CdIn<sub>2</sub>SnAs<sub>4</sub> in I-42m; DFT-PBEsol; bulk modulus 55 GPa